Computed values

GaN (wurtzite), Sr content 8.33% and Sn content 8.33% of cation sites (stress-free, one quasi-random Ga40Sr4Sn4N48 cell, single domain) was studied in DFT (PBEsol) (remark: not checked against measurements), where its elastic stiffness coefficient c11 (Voigt notation) equals 278 GPa, its elastic stiffness coefficient c12 (Voigt notation) equals 116 GPa, its elastic stiffness coefficient c13 (Voigt notation) equals 95 GPa, its elastic stiffness coefficient c33 (Voigt notation) equals 297 GPa and its elastic stiffness coefficient c44 (Voigt notation) equals 74 GPa.
Within HSE06-D3//r²SCAN+rVV10, N2O adsorbed on Si0.5Ge0.5(100)-(2×1), with one Cl on each dimer atom (coverage 0.82 per nm², reacted: split into N2 (unbound) and O (on Si), 1 N-O bond opened) (remark: not checked against measurements; one random arrangement of the alloy; other products may be lower) is found to have a reactive chemisorption energy, gas-phase reference (negative = exothermic) of -4.19 eV.
Within rev-vdW-DF2, subsurface interstitial O under the Ru(10-11) surface (the most weakly bound atom of an adsorbed layer of 15.1 O atoms/nm² (10 per cell), with the others left on the surface, most stable site 2.15 to 4.3 Å deep) is found to have a h_O above the clean-surface top atomic plane of -3.18 angstrom, a closest oxygen–ruthenium contact distance of 1.90 angstrom, a distance from O to its nearest O neighbor in the adlayer of 4.61 angstrom and a net charge on oxygen (Bader partitioning) of -0.92 e.
the gas-phase dissociative ionization e⁻ + Nb(NMe2)3 → Nb(NMe2)2 + NMe2⁺ (rearranged) + 2 e⁻ was studied in B2GP-PLYP-D3(BJ)//ωB97X-D3(BJ) (remark: not checked against measurements), where its 0 K thermochemical threshold energy equals 9.21 eV.
a lone sodium adatom on monolayer MoSe2 was studied in r²SCAN+rVV10 (remark: may depend on the cell and k-mesh), where its closest Se separation at the diffusion saddle point (lowest-barrier hop) equals 2.78 angstrom, its adatom height at the transition state of the easiest hop, relative to the clean surface's outermost atom equals 2.18 angstrom, its QTAIM (Bader) charge at the saddle point of the lowest-barrier hop equals 0.89 e and its absolute value of the Hirshfeld-projected spin moment on the adatom, easiest-hop TS equals 0.02 Bohr magnetons.
Within r2SCAN meta-GGA, a nearest-neighbor O_N–H_i pair in β-silicon nitride in No. 176 (on the N site with 3 Si neighbours at a mean 1.73 Å, net spin 0 μB at charge +2 and 1 μB at charge +1) (remark: one charge is never the lowest (negative U); the pair isn't bound at some charges; such values missed their lab check) is found to have a lattice relaxation energy in charge state +2, starting from the relaxed structure of charge state +1 of 2.03 eV, a Huang-Rhys parameter for charge state +2, from the relaxed geometry of charge state +1 of 35, an effective vibrational energy ħΩ of the charge +2 state along the +2/+1 configuration coordinate of 54 meV, an effective vibrational energy ħΩ of the charge +1 state along the +2/+1 configuration coordinate of 40 meV and a full width at half maximum of the emission band at 0 K for hole capture at charge +1 of 0.62 eV.
In on Si's site in free-standing monolayer WSi2N4 was studied in r²SCAN+rVV10 with spin–orbit coupling (remark: an unsure charge correction; such values missed their lab check), where its (2-/-) charge transition level above the VBM equals 2.36 eV, its (2-/-) charge transition level below the CBM equals -0.13 eV and its vacuum-referenced (-1/-2) charge transition level equals -2.86 eV.
Within optB86b-vdW on r²SCAN geometries, vacancy-mediated migration of Bi in nickel monoaluminide (NiAl) in No. 221 (starting from Bi on Ni's site and a vacancy of Ni, whose lowest pair has Bi moved to Al's site) (remark: not checked against measurements; may not be converged with the cell's size; the host rearranges differently round the pair and the lone vacancy) is found to have a binding energy of the solute–vacancy pair (positive values mean binding) of 0.69 eV.
Within PBEsol on rescaled r²SCAN geometries, the B-C pair (interstitial B and interstitial C) in Mo in Im-3m (108-site supercell, 3.67 Å apart, sharing 1 host neighbour, B beside 6 Mo, C beside 6 Mo) (remark: not checked against measurements; the interaction reaches far, so further shells and periodic images may matter) is found to have an E_bind (> 0 attractive, < 0 repulsive) of 0.330 eV.
A nearest-neighbor Ti_Hf–F_i pair in monoclinic hafnium oxide (charge -2, spin 1/2, about C1 symmetry, nucleus: F with 3 Hf at 2.19 to 2.37 Å and 5 O at 2.28 to 2.52 Å, part of the defect, 3.25 Å from the atom with the most spin) was studied in HSE06 hybrid DFT (remark: in a test radical the isotropic part was over 25% off the all-electron value), where its a_iso(¹⁹F) equals -1.17 MHz and its ¹⁹F axial hyperfine parameter (A∥ − a_iso)/2 equals 3.08 MHz.
An O atom (bonded to 2 In and 2 Ga; 3.58 Å from the defect) at an O vacancy (charge +2; the missing O was bonded to 2 In and 1 Ga; nearest metals In at 1.9 Å, In at 2.3 Å, Ga at 2.6 Å, Ga at 3.1 Å and In at 3.2 Å) in amorphous In-Ga-O with In:Ga = 1:1 was studied in LAK on r²SCAN geometries (remark: such values missed their lab check; a learned potential made the glass), where its ¹⁷O NMR quadrupolar coupling parameter C_Q equals 2.41 MHz.
AlN in the sodium chloride structure with Ca occupying 12.5% of the cation positions and 4.17% of the N positions left vacant to balance the charge (stress-free, one quasi-random Al42Ca6N46 cell) was studied in r2SCAN meta-GGA (remark: the same calculation in r2SCAN+rVV10 missed its lab check), where its energy relative to the wurtzite phase equals 332.9 meV per formula unit.
an isolated In adatom on Ta(100) was studied in transition-state theory on RPBE with r²SCAN+rVV10's prefactor (remark: the same calculation in r2SCAN+rVV10 missed its lab check on barriers), where its k_hop per path along the easiest direction (T = 25 °C) equals 2.7 s⁻¹, its k_hop per path along the easiest direction (T = 100 °C) equals 710 s⁻¹, its k_hop per path along the easiest direction (T = 250 °C) equals 420000 s⁻¹ and its k_hop per path along the easiest direction (T = 400 °C) equals 1.4e+07 s⁻¹.
Within PBE0-D3(BJ)//ωB97X-D3(BJ), the gas-phase dissociative ionization e⁻ + HfCl(NMe2) → HfCl + NMe2⁺ (rearranged) + 2 e⁻ (remark: not checked against measurements; the spin-orbit correction may lower a closed shell slightly too much) is found to have a 0 K thermochemical threshold energy of 9.89 eV.
Within r2SCAN meta-GGA, Ti on the Si site at the (101) twin boundary in MnP-type NiSi (one solute atom per 1.01 nm²) (remark: not checked against measurements; the fracture surfaces are metastable) is found to have a free-surface minus interface segregation energy per solute atom (Rice-Wang, negative = embrittling), with the solute at its as-cleaved surface site of 0.36 eV, a Δ(2γ_int), solute left at its as-cleaved site of 0.06 J m⁻² and a surface segregation energy from a substitutional site in bulk NiSi, solute left at its as-cleaved site (negative if bound) of -0.67 eV.
the reaction Ir(Me-amd)(CO)2* + O* → Ir(CO)2* + CH3NC(CH3)(O)NCH3* on Ir(111) precovered with 7.4 O per nm² (1.61 nm² cell, Me-amd: N,N'-dimethylacetamidinate) was studied in harmonic transition-state theory on optB88-vdW//rev-vdW-DF2 (remark: the same calculation in rev-vdW-DF2 missed its lab check on clean surfaces' barriers; the barrier may be too high, as the path starts above the reactants' lowest state; a lower path may have been missed; only an estimate, as no saddle converged; may be too fast, as any rise to the separated fragments isn't counted), where its lg(k_f/s⁻¹) at 200 °C, site-normalised, unit coverages equals -6.5, its lg(k_f/s⁻¹) at 300 °C, site-normalised, unit coverages equals -2.6 and its lg(k_f/s⁻¹) at 400 °C, site-normalised, unit coverages equals 0.1.
calcium and tin co-doped AlN, hexagonal BN-like polymorph with planarity enforced, 16.7% and 16.7% of cation sites respectively (stress-free, one quasi-random Al32Ca8Sn8N48 cell) was studied in r2SCAN meta-GGA (remark: not checked against measurements), where its energy relative to the wurtzite phase equals 257.5 meV per formula unit.
gaseous AlH(NHMe) (name: hydrido(methylamido)aluminium) was studied in binary-encounter-Bethe (BEB) theory on G0W0 levels//ωB97X-D3(BJ) (remark: this method missed its lab check), where its maximum total electron-impact ionization cross section equals 9.69 Å².
Within LAK ΔSCF on r²SCAN geometries, an O atom (neighbours Ga at 1.90 Å (which has 4 O), Ga at 1.94 Å (4 O), Zn at 2.00 Å (4 O); 1.95 Å from the defect) at an O vacancy (charge +2; the missing O was bonded to 2 Ga and 1 Zn; nearest metals Zn at 1.8 Å, Ga at 2.1 Å, Ga at 2.6 Å, Zn at 3.0 Å and Ga at 3.3 Å) in amorphous Ga-Zn-O with Ga:Zn = 2:1 (remark: not checked against measurements; a learned potential made the glass; without the cell's charged background, about 0.2 eV higher per unit of positive charge) is found to have an O 1s chemical shift in binding energy, referenced to the average of all O sites in the defect-free film of 0.86 eV.
Within r²SCAN+rVV10, antiparallel bilayer MgI2 sliding from AbC AcB to AbC BaC stacking (sites lettered from the bottom, anions in capitals) (remark: this method missed its lab check) is found to have a width of a shear domain wall in the Frenkel–Kontorova model of 3.55 nm.
CH3CH2OH_ad on the rhodium (111) facet already bearing Cp ligands at a surface density of 1.9 nm⁻² (1.57 nm² cell) was studied in r²SCAN+rVV10//rev-vdW-DF2 (remark: the same calculation in rev-vdW-DF2 missed its lab check on clean surfaces; the slab's lower magnetic state isn't used), where its adsorption energy E_ads (negative = bound) equals -0.79 eV.
The band of the As-H stretch of AsH2 bonded to Ge (one mode per cell) at the reacting site after the step AsH3(g) → AsH2* + H* (at two bonded surface atoms (bare Ge and bare Ge)) on otherwise H-passivated (110) surface of Si (1.3 nm² cell) was studied in rev-vdW-DF2 (remark: the product may have lower forms), where its vibrational frequency in the harmonic approximation equals 2124 1/cm.
A hydroxyl's O at interstitial H (charge +1) in non-crystalline In–Ga–Zn oxide with [In]:[Ga]:[Zn] = 2:1:3 was studied in r²SCAN with half a core hole (remark: such values missed their lab check; a learned potential made the glass; some sites include a lasting rearrangement of the glass), where its site-averaged O K-edge XANES onset energy (29 sites, 0.25 Mb cross-section criterion, 1 eV broadening, energy scale aligned with the measured ZnO peak) equals 533.48 eV, its O K-edge XANES onset energy (minimum across 29 sites, 0.25 Mb cross-section criterion, 1 eV broadening, energy scale aligned with the measured ZnO peak) equals 532.51 eV, its maximum O K-edge absorption onset over 29 sites (cross-section threshold 0.25 Mb, 1 eV broadening, calibrated to the measured ZnO peak) equals 534.53 eV, its 1σ spread in the O K-edge onset energy across 29 sites equals 0.50 eV, its average O K-edge NEXAFS onset energy (8 sites each bonded to 2 In and 1 Zn, 0.25 Mb cross-section criterion, 1 eV broadening, aligned using the experimental ZnO peak) equals 533.17 eV and its arithmetic mean of the oxygen K-edge onsets of the 3 sites whose bonding environment is 3 In (defined at 0.25 Mb, 1 eV spectral broadening, energy axis calibrated with the measured ZnO peak) equals 533.19 eV.
Within r2SCAN meta-GGA, a nearest-neighbor Ge_Ga–In_Ga pair in β-gallium oxide in No. 12 (charge +1, on the Ga site with 4 O at 1.84 to 1.87 Å and the Ga site with 6 O at 1.94 to 2.07 Å) (remark: such values missed their lab check, which had only other elements) is found to have a Ga 2p binding energy shift from the defect-free crystal in the initial-state approximation, for one atom 2.8 Å from the defect centre (lower value of 2 site types at this distance) of 0.40 eV, a Ga 2p BE shift vs. defect-free bulk in the initial-state approximation (single atom 2.8 Å from the defect centre, higher-valued of 2 environments at this distance) of 0.51 eV, a Ga 2p binding energy shift relative to defect-free bulk in the initial-state approximation (single atom 3.7 Å from the defect centre) of 0.49 eV, a Ga 2p binding energy shift relative to defect-free bulk in the initial-state approximation (single atom 4.1 Å from the defect centre) of 0.50 eV, a Ga 2p binding energy shift relative to defect-free bulk in the initial-state approximation (single atom 4.2 Å from the defect centre) of 0.19 eV and a Ga 2p binding energy shift relative to defect-free bulk in the initial-state approximation (single atom 4.7 Å from the defect centre) of 0.23 eV.